{"compound": "hydroxylated α-Al2O3(0001), with 15.3 bridging OH per nm²", "system": "band of the O-H stretch of OH bonded to two Al (mixed with the O-H stretch of weakly hydrogen-bonded OH bonded to two Al; one mode per cell) at the reacting site before the step O-H* + (O)2MoF4* → (O)3MoF3* + HF (earlier: MoF6 binds at O-H and loses F as HF, then the grafted group loses F as HF to another O-H), 1.4 nm² cell", "method": "r²SCAN+rVV10", "remark": "such values missed their lab check in r2SCAN+rVV10; rough for a hydrogen-bonded group", "anharmonic wavenumber ν̃_anh (Morse approximation) [cm⁻¹]": 3606}
{"compound": "(0001)-oriented β-Si3N4 with 6.0 NH2 and 6.0 NH surface species per nm²", "system": "band of the free N-H stretch of hydrogen-bonded NH2 bonded to Si (the higher in wavenumber of 2 such; one mode per cell) at the reacting site after the step N-HfCl(NH2)2* + NH3 → N-Hf(NH2)3* + HCl (earlier: HfCl4 binds at N-H and loses Cl as HCl, then NH3 replaces the grafted group's Cl with NH2, releasing HCl (twice)), cell area 1.5 nm²", "method": "r²SCAN+rVV10", "remark": "such values missed their lab check in r2SCAN+rVV10; the product may have lower forms; rough for a hydrogen-bonded group", "anharmonic wavenumber ν̃_anh (Morse approximation) [cm⁻¹]": 3398}
{"compound": "OH-terminated α-cristobalite SiO2(101) with 4.9 single Si-OH groups per nm²", "system": "band of the O-H stretch of hydrogen-bonded OH bonded to Si (the lower in wavenumber of 2 such; one mode per cell) at the reacting site before the step Zr-O-H* + HfCl4 → Zr-O-HfCl3* + HCl (earlier: ZrCl4 binds at O-H and loses Cl as HCl, then H2O replaces the grafted group's Cl with OH, releasing HCl (three times)), cell area 1.6 nm²", "method": "r²SCAN+rVV10", "remark": "such values missed their lab check in r2SCAN+rVV10; rough for a hydrogen-bonded group", "anharmonic wavenumber ν̃_anh (Morse approximation) [cm⁻¹]": 3067}